| Compound | Space group | System | Functional | Remark | Formation energy [eV] |
|---|---|---|---|---|---|
| In3GaP2As2 | P3m1 | neutral interstitial gallium, relative to the pure elements, supercell of 32 atoms | r²SCAN | doubtful: it includes the strain energy of another functional's geometry | 2.43 |